DFT results

F5Ni3O [P1] was studied in r2SCAN+U shifted to the HSE06 gap, where its refractive index at 589 nm (at 35° from a) equals 1.72, its refractive index at 589 nm (at 34° from c) equals 1.72 and its refractive index at 589 nm (at 55° from b) equals 1.77.

BrCl2Cs2IPb [I4mm] was studied in r2SCAN+rVV10 shifted to the HSE06 gap, where its refractive index at 589 nm (across c) equals 1.93 and its refractive index at 589 nm (along c) equals 2.00.

Within r2SCAN shifted to the HSE06 gap, Zn3WN4 [Pmn21] is found to have a refractive index at 589 nm (along a) of 2.55, a refractive index at 589 nm (along b) of 2.56 and a refractive index at 589 nm (along c) of 2.62.

CuSe3ThTl [Cmcm] was studied in r2SCAN+rVV10 shifted to the HSE06 gap, where its refractive index at 589 nm (along a) equals 3.18, its refractive index at 589 nm (along b) equals 2.96 and its refractive index at 589 nm (along c) equals 3.12.

C18H16Cl4N2O2 [P-1] was studied in r2SCAN+rVV10 shifted to the HSE06 gap, where its refractive index at 589 nm (at 38° from c) equals 1.57, its refractive index at 589 nm (at 4° from b) equals 2.05 and its refractive index at 589 nm (at 34° from a) equals 2.51.

Within r2SCAN+rVV10 shifted to the HSE06 gap, RbTl2LaCl6 [R3] is found to have a refractive index at 589 nm (across c) of 1.81 and a refractive index at 589 nm (along c) of 1.79.

Na4FeO4 (sodium ferrate(IV)) [P-1] was studied in r2SCAN shifted to the HSE06 gap, where its refractive index at 589 nm (at 6° from c) equals 1.73, its refractive index at 589 nm (at 32° from b) equals 1.97 and its refractive index at 589 nm (at 48° from a) equals 2.06.

Within r2SCAN shifted to the HSE06 gap, Ag3FS [R3] is found to have a refractive index at 589 nm (across c) of 2.62 and a refractive index at 589 nm (along c) of 2.75.

Within r2SCAN shifted to the HSE06 gap, Li4BiInO6 [C2] is found to have a refractive index at 589 nm (at 34° from c) of 1.99, a refractive index at 589 nm (along b) of 2.01 and a refractive index at 589 nm (at 14° from a) of 2.01.

SSeZr [Pmn21] was studied in r2SCAN+rVV10 shifted to the HSE06 gap, where its refractive index at 589 nm (along a) equals 4.41, its refractive index at 589 nm (along b) equals 4.43 and its refractive index at 589 nm (along c) equals 3.19.

Within r2SCAN+rVV10 shifted to the HSE06 gap, C18H20N2O14S2 [P-1] is found to have a refractive index at 589 nm (at 14° from b) of 1.62, a refractive index at 589 nm (at 33° from a) of 1.85 and a refractive index at 589 nm (at 31° from c) of 1.88.

Sr4Sn4O11 [P1] was studied in r2SCAN shifted to the HSE06 gap, where its refractive index at 589 nm (nearly perpendicular to the ab plane) equals 2.18, its refractive index at 589 nm (at 41° from a) equals 2.69 and its refractive index at 589 nm (at 43° from b) equals 3.24.